Calculated properties

[r²SCAN] ZnCu₂Cl₄ (I-42m), (001) facet: surface energy = 0.19 J/m²
[r2SCAN+rVV10] BaSn3S4 (R-3m), (01-12) surface: surface energy = 0.32 J/m²
[r2SCAN+rVV10] HgAgSbSe₂ (P2₁/m), (100) facet (remark: perhaps lowered by a distortion): surface energy = 0.30 J/m²
[r²SCAN] NiAs-type MnSe (P6₃/mmc), (20-23) facet: surface energy = 0.57 J/m²
[r²SCAN] MoNb₂Hf (Immm), (012) facet: surface energy = 2.49 J/m²
[r²SCAN] Cu₃SbTe₄ (I-42m), (111) facet: surface energy = 0.30 J/m²
[r²SCAN] SrK₆Br₈ (Fm-3m), (100) facet: surface energy = 0.15 J/m²
[r²SCAN] ScHf4NbSi4 (Pm), (11-1) surface: surface energy = 2.17 J/m²
[r²SCAN] ZnTi₃N (Pm-3m), (310) facet: surface energy = 2.42 J/m²
[r²SCAN] CoFeB₂ (Pmc2₁), (102) facet: surface energy = 2.20 J/m²
[r²SCAN] Sn₂Rh₂Pr₃ (Pbcm), (100) facet: surface energy = 0.95 J/m²
[r²SCAN] Ga₃Ir₂La (Cmcm), (130) facet: surface energy = 1.23 J/m²
[r²SCAN] MgAg₆F₁₂ (R-3), (11-20) facet: surface energy = 0.30 J/m²
[r²SCAN] Ir₃Fe (Pm-3m), (221) facet: surface energy = 2.58 J/m²
[r²SCAN] B3 AlSb, (110) facet: surface energy = 0.65 J/m²
[r2SCAN+rVV10] stannite Cu2ZnSiTe4 (I-42m), (101) surface: surface energy = 0.56 J/m²